Crystal & Symmetry & Theory & Electron mass (at 18° from [101]) [m_e] & Electron mass (at 10° from [10−1]) [m_e] & Electron mass (at 6° from the normal to the ac plane) [m_e] \\
\hline
P15H & P-1 & r²SCAN+rVV10 & 0.61 & 0.75 & 1.3 \\